First-principles data

A N_{O} center in Sn3In4O12 [P1] (site 1a at 0.57 0.1 0.46) was studied in HSE06 (remark: further charges may be stable), where its (+3/−1) transition level above the valence band equals 1.74 eV and its (+3/−1) transition level below the conduction band equals 1.01 eV.